DFT results

Task: estimate the HSE06 hybrid DFT result for tetragonal Y2Sc3 (I4/mmm) (remark: doubtful: it includes the strain energy of another functional's geometry).
Answer: formation energy from the elements 0.12 eV per atom

Q: What does r2SCAN meta-GGA give for a neutral Pd vacancy in BaPd2Ge (P63/mmc) (32-atom cell, from the pure elements)?
A: The formation energy is 0.93 eV.

Task: estimate the HSE06 hybrid DFT result for monoclinic YAgSSe (100) (P21) (film thickness 12.5 Å).
Answer: CBM depth below vacuum 3.27 eV

Q: What does r2SCAN+rVV10 give for the C_In defect (site 2 of 2) in triclinic diindium pentatelluride (P1) (on 1 of 8 sublattice sites) (remark: doubtful: it includes the strain energy of another functional's geometry)?
A: The substitution energy is 5.13 eV.

Task: estimate the r2SCAN+rVV10 result for an atomically thin sheet of trigonal SbSe2 (P-3m1) (2-layer).
Answer: density of states N(E) averaged over approximately E_F ± 0.2 eV 0.532 states/eV per atom

Q: What does PBEsol+D3(BJ) give for the (001) surface of MgBi2O6 (P42/mnm) (4.9 Å film)?
A: The valence band maximum below the vacuum level is 6.42 eV.

Q: What does r2SCAN meta-GGA give for tetragonal VRu2Si (P4/mmm) (remark: doubtful: the cell isn't fully relaxed)?
A: The density of states N(E) averaged over approximately E_F ± 0.4 eV is 0.627 states/eV per atom, the near-E_F spin polarization is 83.05 % and the maximum local spin moment is 1.079 μB.

Task: estimate the r2SCAN meta-GGA result for rhombohedral AgSnCl3 (R-3).
Answer: electron effective mass m* 0.75 m_0

Task: estimate the optB88-vdW result for the neutral Rh_Ru defect (site 11 of 11) in orthorhombic Ru15Rh (Amm2) (48-atom simulation cell, Ru-rich chemical potentials) (remark: doubtful: it includes the strain energy of another functional's geometry).
Answer: formation energy -0.04 eV

Task: estimate the LDA+U result for trigonal CsMnCrF6 (P312).
Answer: maximum local spin moment 4.545 μB

Task: estimate the HSE06 hybrid DFT result for W substituting for V in HfV6Ge6 (P6/mmm) (1 in 18).
Answer: calculated E_LUMO − E_HOMO 0.000 eV

Q: What does r2SCAN meta-GGA give for cubic ordered Cs0.25Rb0.75PbBr3 (Im-3m)?
A: The direction-averaged hole mass m_h (harmonic mean) is 0.173 m_0.

Experiment gives PbO2 (β, P42/mnm) an optical gap of 1.7 eV.
Q: What does HSE12s give for alpha-PbO2 (Pbcn)?
A: The calculated energy band gap is 0.35 eV.

Q: What does DFT (PBEsol) give for the (110) surface of CoNi5 (P4/mmm) (5.2 Å film)?
A: The average nearest-neighbor distance is 2.411 Å, the z_max − z_min of the slab's atomic positions is 3.392 Å and the closest atom–atom distance is 2.408 Å.

Task: estimate the DFT (PBEsol) result for the Eu_Al defect (site 2 of 3) in rhombohedral ordered Ga0.625Al0.375N (R3m) (16.7% Eu-doped).
Answer: unit-cell parameter a 3.173 Å, c 63.06 Å, doped-site bond distance d_avg, averaged over the 4 nearest neighbours 2.224 Å and per-atom volume change ΔV/V_0 3.713 %

Q: What does DFT (PBEsol) give for Nb substituting for Si in Pt2Si (I4/mmm) (1 in 8)?
A: The unit-cell parameter a is 3.929 Å, the c is 6.114 Å, the doped-site bond distance d_avg, averaged over the 8 nearest neighbours is 2.590 Å and the per-atom volume change ΔV/V_0 is 2.874 %.

Q: What does PET-MAD-S 1.6 (machine-learned potential) give for orthorhombic HfTl2Ga (Fmmm)?
A: The Hill shear modulus is 33.95 GPa, the VRH Young's modulus is 88.52 GPa, the elastic stiffness c11 is 124.4 GPa, the elastic stiffness c12 is 82.22 GPa, the elastic stiffness c13 is 39.49 GPa and the elastic stiffness c33 is 115.0 GPa.

Task: estimate the r2SCAN+rVV10 result for Al substituting for Ge (site 1 of 2) in Ge2BiGaTe5 (R3m) (25% Al).
Answer: density of states N(E) averaged over approximately E_F ± 0.4 eV 0.287 states/eV per atom

Q: What does DFT (PBEsol) give for the (001) surface of YScO3 (Pnma) (10.8 Å film)?
A: The surface energy γ is 1.46 J/m².

Experimentally, undoped SiO2 (phase not stated) has a band gap of 8.8 eV.
Task: estimate the evGW@r2SCAN result for the Ir_Si defect in beta-cristobalite silicon dioxide (I-42d) (on 1 of 16 sublattice sites) (remark: doubtful).
Answer: calculated widest band gap in the vicinity of the Fermi level 5.637 eV

Task: estimate the r2SCAN+D3(BJ) result for monoclinic NbTeI3 (P2/c).
Answer: calculated smallest direct gap 0.709 eV

Q: What does DFT (PBEsol) give for a neutral La vacancy (9-fold site) in La8Sn5P (I-4) (28-atom cell, from the pure elements)?
A: The formation energy is 2.49 eV.

Q: What does DFT (PBEsol) give for triclinic Ba2SrIn (P1)?
A: The unit-cell parameter a is 7.361 Å, the unit cell dimension b is 10.60 Å and the c is 10.60 Å.

Task: estimate the AM05 result for the Si_Ga defect in tetragonal Ir3Ga2Al (P4/mmm) (on 1 of 8 sublattice sites) (remark: doubtful: it includes the strain energy of another functional's geometry).
Answer: substitution energy -0.10 eV